Calculated properties

With DD-RSH-CAM, we obtain for interstitial H in InSbSe (Pm) a transition level ε(+1/-1) measured from the VBM of 1.08 eV and a transition level ε(+1/-1) measured down from the CBM of 0.52 eV.

With r2SCAN with HSE06 band edges, we obtain for an antimony substitutional on tellurium (Sb_Te) in TeSeO₄ (Cc) (remark: further charges may be stable) a transition level ε(+1/-1) measured from the VBM of 1.41 eV and a transition level ε(+1/-1) measured down from the CBM of 2.78 eV.